Computed values

[r²SCAN] InGaZnO4 in a low-density amorphous state at 4.75 g/cm³, Zn atom (bonded to 4 O and 1 H; to 5 O without the defect; 1.68 Å from the defect) at an O vacancy holding one H (charge +1; as H on metal; the missing O was bonded to 1 In, 1 Ga and 2 Zn; nearest metals Zn at 1.7 Å, Zn at 1.9 Å, Ga at 2.2 Å, In at 2.5 Å and Zn at 3.1 Å) (remark: such values missed their lab check; a learned potential made the glass): ⁶⁷Zn quadrupole coupling C_Q (eQV_zz/h) = 17.1 MHz, ηQ = 0.63